{"formula": "TaCr2Mn", "sg": "F-43m", "case": "+2.4% biaxial strain in the (111) plane", "xc": "PBEsol", "density of states within about 0.2 eV of the Fermi level [states/eV per atom]": 0.679, "mean Fermi velocity [10⁵ m/s]": 2.313, "energy relative to the unstrained cell [meV/atom]": 15.30, "mean in-plane stress, positive in tension [GPa]": 8.021}
{"formula": "rhombohedral Ca₂PtGaO₆", "sg": "No. 148", "xc": "LDA", "density of states within about 0.2 eV of the Fermi level [states/eV per atom]": 0.507}
{"formula": "Ca2PtNiGe2", "sg": "P-4m2", "xc": "HISS", "density of states within about 0.2 eV of the Fermi level [states/eV per atom]": 0.468}
{"formula": "MnGa", "sg": "Cmcm", "case": "+1.2% shear strain between [100] and [010]", "xc": "r2SCAN+rVV10", "density of states within about 0.2 eV of the Fermi level [states/eV per atom]": 0.532, "mean Fermi velocity [10⁵ m/s]": 5.195, "spin polarisation near the Fermi level [%]": -45.99, "largest spin moment on one atom [μB]": 3.514, "energy relative to the unstrained cell [meV/atom]": 0.239, "shear stress [GPa]": 0.439}
{"formula": "tetragonal Cu₃GaS₄", "sg": "No. 121", "xc": "HSE06", "density of states within about 0.2 eV of the Fermi level [states/eV per atom]": 0.567}
{"formula": "hexagonal Pt₂Zn₄AlSi", "sg": "No. 187", "xc": "HSE12s", "density of states within about 0.2 eV of the Fermi level [states/eV per atom]": 0.131}
{"formula": "rhombohedral SnGeSi₆", "sg": "No. 146", "xc": "r2SCAN", "density of states within about 0.2 eV of the Fermi level [states/eV per atom]": 0.100}
{"formula": "orthorhombic CdYAl₄", "sg": "No. 71", "xc": "r2SCAN+rVV10", "density of states within about 0.2 eV of the Fermi level [states/eV per atom]": 0.302}